NiSe in R3m; r2SCAN; Ni–Se nearest-neighbor distance: 2.38 angstrom
tetragonal Yb₄As₂O in I4/mmm; r2SCAN; Yb–O nearest-neighbor distance: 2.25 angstrom; Yb–As nearest-neighbor distance: 2.92 angstrom
tetragonal BaInAlTe₄ in P4/nbm; r2SCAN+rVV10; Al–Te nearest-neighbor distance: 2.66 angstrom; In–Te nearest-neighbor distance: 2.80 angstrom; Ba–Te nearest-neighbor distance: 3.59 angstrom
tetragonal PuRu₂Si₂ in I4/mmm; r2SCAN; Ru–Si nearest-neighbor distance: 2.37 angstrom; Pu–Ru nearest-neighbor distance: 3.19 angstrom
CdAl2Cl8 in Pc; r2SCAN+rVV10; Al–Cl nearest-neighbor distance: 2.08 angstrom; Cd–Cl nearest-neighbor distance: 2.60 angstrom
Sc2InS4 in Fd-3m; r2SCAN; In–S nearest-neighbor distance: 2.54 angstrom; Sc–S nearest-neighbor distance: 2.60 angstrom
monoclinic FeRuO₄ in P2₁/c; r2SCAN+U; Ru–O nearest-neighbor distance: 1.92 angstrom; Fe–O nearest-neighbor distance: 1.97 angstrom
trigonal Pb₃Zn₃WO₆(PO₄)₂ in P321; r2SCAN; P–O nearest-neighbor distance: 1.52 angstrom; W–O nearest-neighbor distance: 1.92 angstrom; Zn–O nearest-neighbor distance: 1.92 angstrom; Pb–O nearest-neighbor distance: 2.36 angstrom
brownmillerite tetracalcium aluminoferrite; r2SCAN+U; Al–O nearest-neighbor distance: 1.74 angstrom; Fe–O nearest-neighbor distance: 1.95 angstrom; Ca–O nearest-neighbor distance: 2.30 angstrom
Li6UO6 in R-3m; r2SCAN; Li–O nearest-neighbor distance: 1.94 angstrom; U–O nearest-neighbor distance: 2.09 angstrom
xenotime-type lutetium arsenate; r2SCAN; As–O nearest-neighbor distance: 1.69 angstrom; Lu–O nearest-neighbor distance: 2.25 angstrom
La2Rh7 in P63/mmc; r2SCAN; first-neighbor distance r(Rh–Rh): 2.62 angstrom; La–Rh nearest-neighbor distance: 3.04 angstrom
monoclinic Ca₂PtRhO₆ in C2/m; r2SCAN; Rh–O nearest-neighbor distance: 1.95 angstrom; Pt–O nearest-neighbor distance: 2.00 angstrom; Ca–O nearest-neighbor distance: 2.32 angstrom
cubic Mg₄B₆O₁₂S in I4̄3m; r2SCAN; B–O nearest-neighbor distance: 1.48 angstrom; Mg–O nearest-neighbor distance: 1.96 angstrom; Mg–S nearest-neighbor distance: 2.40 angstrom
CuNi3O4 in Cmmm; r2SCAN+U; Cu–O nearest-neighbor distance: 2.00 angstrom; Ni–O nearest-neighbor distance: 2.00 angstrom
orthorhombic Ba₂AgF₈ in Immm; r2SCAN; Ag–F nearest-neighbor distance: 1.94 angstrom; first-neighbor distance r(F–F): 2.01 angstrom; Ba–F nearest-neighbor distance: 2.65 angstrom
monoclinic YSc₃S₆ in P2₁/m; r2SCAN; Sc–S nearest-neighbor distance: 2.51 angstrom; Y–S nearest-neighbor distance: 2.77 angstrom
L12 TiRh₃; r2SCAN; Ti–Rh nearest-neighbor distance: 2.70 angstrom
orthorhombic lithium titanyl arsenate in Pnma; r2SCAN; As–O nearest-neighbor distance: 1.68 angstrom; Ti–O nearest-neighbor distance: 1.71 angstrom; Li–O nearest-neighbor distance: 2.02 angstrom
monoclinic KSbP₂S₆ in P2₁; r2SCAN; P–S nearest-neighbor distance: 1.96 angstrom; Sb–S nearest-neighbor distance: 2.55 angstrom; K–S nearest-neighbor distance: 3.26 angstrom
tetragonal MgMnGa₄Se₈ in P4̄; r2SCAN+rVV10; Ga–Se nearest-neighbor distance: 2.41 angstrom; Mn–Se nearest-neighbor distance: 2.54 angstrom; Mg–Se nearest-neighbor distance: 2.57 angstrom
tetragonal PrCoSi in P4/nmm; r2SCAN+rVV10; Co–Si nearest-neighbor distance: 2.33 angstrom; Pr–Co nearest-neighbor distance: 2.99 angstrom
trigonal Zr₅Te₆ in P3̄m1; r2SCAN+rVV10; Zr–Te nearest-neighbor distance: 2.84 angstrom
GaMoO3 in C2/c; r2SCAN+U; Ga–O nearest-neighbor distance: 1.82 angstrom; Mo–O nearest-neighbor distance: 2.06 angstrom
monoclinic Ba₃MoO₆ in P2₁/c; r2SCAN; Mo–O nearest-neighbor distance: 1.93 angstrom; Ba–O nearest-neighbor distance: 2.58 angstrom
BaCa(CO3)2 in P21/m; r2SCAN; C–O nearest-neighbor distance: 1.27 angstrom; Ca–O nearest-neighbor distance: 2.31 angstrom; Ba–O nearest-neighbor distance: 2.74 angstrom
monoclinic Ca₄Ti₄O₁₁ in Pm; r2SCAN+U; Ti–O nearest-neighbor distance: 1.88 angstrom; Ca–O nearest-neighbor distance: 2.31 angstrom
hexagonal Li₅Ni₃N₃ in P6̄2m; r2SCAN; Ni–N nearest-neighbor distance: 1.72 angstrom; Li–N nearest-neighbor distance: 2.06 angstrom
Ti2Se in Pnnm; r2SCAN; Ti–Se nearest-neighbor distance: 2.54 angstrom
elpasolite cesium sodium indium chloride; r2SCAN+rVV10; In–Cl nearest-neighbor distance: 2.52 angstrom; Na–Cl nearest-neighbor distance: 2.71 angstrom; Cs–Cl nearest-neighbor distance: 3.70 angstrom
KCdAs in P4/nmm; r2SCAN+rVV10; Cd–As nearest-neighbor distance: 2.80 angstrom; K–As nearest-neighbor distance: 3.40 angstrom
Na3RhCl6 in P-31c; r2SCAN; Rh–Cl nearest-neighbor distance: 2.36 angstrom; Na–Cl nearest-neighbor distance: 2.75 angstrom